Simulation summary

hydroxylated α-cristobalite SiO₂(101) (single silanols, 4.9 OH/nm²), reaction O-AlMeCl* + H → O-AlCl* + CH4 (ligand's removal by a hydrogen atom; following O-H* + AlMe2Cl → O-AlMeCl* + CH4; the grafted Al is bonded to one O and one OH of the surface), calculated in a cell of 1.63 square nanometers
functional: transition-state theory on RPBE//r2SCAN+rVV10
remark: not checked against measurements
log10(r/s⁻¹) per free site from the gas at 1 Torr and 100 °C: -7.4
log10(r/s⁻¹) per free site from the gas at 1 Torr and 200 °C: -4.7
log10(r/s⁻¹) per free site from the gas at 1 Torr and 300 °C: -2.9
log10(r/s⁻¹) per free site from the gas at 1 Torr and 400 °C: -1.7